Simulation summary

orthorhombic BaLu₂Te₄(100) [Pnma] was studied in r²SCAN+rVV10, where its χ (semilocal DFT) equals 3.13 eV and its E_vac − E_VBM (semilocal DFT) equals 4.12 eV.
Ca7ZnMo8O32 [P1] (no spin) was studied in r²SCANh, where its calculated energy gap equals 4.42 eV.
Within r²SCAN+U, monoclinic Fe₇Tc(PO₄)₈ [Pm] is found to have an atomic volume of 11.5 Å³ per atom.
Li2GeS3 [P61] was studied in DD-RSH-CAM with spin-orbit coupling, where its calculated energy gap equals 4.09 eV.
Within r²SCAN, orthorhombic Ca₂BiO₂(PO₄) [Cmc2₁] is found to have a calculated density of 4.91 g cm⁻³, an energy relative to the most stable decomposition products of -14 meV/atom and a cohesive energy of 5.38 eV atom⁻¹.
Within the study of a defect (r²SCAN, against HSE06's band edges), an interstitial Co atom in orthorhombic Bi₂ZrO₅ [Pnma] is found to have a defect formation energy (DFE) with E_F at the center of the band gap, under defect-favoring growth conditions of 1.85 eV and a formation energy of the interstitial with the Fermi level at midgap, referenced to the pure element of 1.52 eV.
Within r²SCAN, an interstitial H atom in tetragonal GdCu₉In₂ [P4/mbm] is found to have a H binding energy (one added atom) of 0.11 eV, a ΔV on adding one H atom of 1.7 Å^3 and a change in total magnetic moment of the cell on adding one H atom of 0.06 μ_B.
hexagonal Sc₁₀In₃Te₃ [P6̄2m] was studied in GGA-PBEsol, where its net magnetization equals 0.00 Bohr magnetons per atom.
Within r²SCAN+rVV10, tetragonal TiGeO₄ [P4̄2₁m] is found to have a hydrogenic acceptor ionization energy E_A of 7.7 meV, an effective acceptor Bohr radius a_A of 13.6 Å, a hydrogenic donor binding energy of 6.9 meV, an effective Bohr radius of a hydrogenic donor of 14.6 Å and an effective static dielectric constant seen by a point charge of 71.7.
tetragonal Ti₂Ta₂In [I4/mmm] was studied in r²SCAN, where its atomic volume equals 18.2 Å³ per atom.
rhombohedral Bi₆OsO₁₂ [R3̄] was studied in r²SCAN, where its atomic volume equals 15.2 Å³ per atom.
orthorhombic La₂PdCu₅(132) [Cmcm] was studied in r²SCAN, where its surface energy γ equals 1.07 J/m².
Within the study of a defect (r²SCAN+rVV10, against HSE06's band edges), an interstitial Co atom in tetragonal GaAlSb₂ [P4̄m2] is found to have a defect formation energy (DFE) with E_F at the center of the band gap, under defect-favoring growth conditions of 2.68 eV and a formation energy of the interstitial with the Fermi level at midgap, referenced to the pure element of 2.09 eV.
Within r²SCAN, the dilute limit of Fe doping in hexagonal pentaniobium trisilicide is found to have an enthalpy of dissolution per Fe atom of 0.72 eV, an enthalpy of dissolution per Fe atom at saturation of 0.79 eV and a lattice volume change per dissolved iron atom of -7.0 Å^3.
Ti5Cu3 [P4/mmm] was studied in r²SCAN+rVV10 (remark: the magnetic order is undecided), where its maximum local magnetic moment equals 0.80 μ_B, its J_s equals 0.00 T, its abs((N_↑ − N_↓)/(N_↑ + N_↓)) at E_F equals 0.00 % and its ferromagnetic stabilization energy relative to the lowest competing magnetic order equals -1 meV per magnetic atom.
rhombohedral HfZr₃O [R3̄] was studied in r²SCAN, where its calculated density equals 8.23 g cm⁻³, its energy relative to the most stable decomposition products equals 11 meV/atom, its cohesive energy equals 6.47 eV atom⁻¹ and its density of states at the Fermi energy equals 0.45 per eV per atom.